{"compound": "clean Cu(111) surface versus an a-SiO2 surface with 4.1 OH groups per nm²", "system": "initial uptake of Hf(NO3)4 after the inhibitor aniline (100 Pa; a full layer wherever it stays), precursor at 10 Pa", "method": "transition-state theory on r²SCAN+rVV10 (no better than guessing on published processes)", "remark": "this method missed its lab check on sticking probabilities; first steps on ideal surfaces, not a film's selectivity; one patch of a glass that a learned potential made; the slab has a lower form; this approach missed its lab check on selectivity; uptake on Cu(111) is rough", "orders of magnitude by which uptake on Cu(111) is faster than on SiO2 at 350 °C": 3.2}